Calculated properties

At the r2SCAN shifted to the HSE06 gap level, Ba2 O6 W1 Zn1 (Fm3̄m, #225) shows an optical absorption edge at 10 μm⁻¹ (direct transitions only) of 4.86 eV, a direct contribution to the absorption coefficient at 589 nm of 0.00 per μm and a η_max of an ideal 0.5 μm thick solar cell (direct transitions only) of 0.0 %.
At the r2SCAN+rVV10 level, Pb2EuI6 (R-3m) shows a mean atomic volume of 43 Å3/atom.